DFT results

Calculations on Ni7Pd2 (P-31m) with LDA yield a density of electronic states g(E) within roughly 0.2 eV on either side of the Fermi level of 1.729 states/eV per atom, a near-E_F spin polarization of -79.06 % and a maximum local spin moment of 0.675 μB.